formula; symmetry; theory; result; experiment
B2 cobalt monosilicide; -; DFT-r2SCAN; "unit-cell edge length a 2.763 Å; ρ 6.853 g cm⁻³; average nearest-neighbor distance 2.393 Å"; CoSi (FeSi type, P213): density = 6.571 g/cm³ (X-ray)
Y2Ir6Al; C2/m, monoclinic; SG4; E_form -0.54 eV per atom; -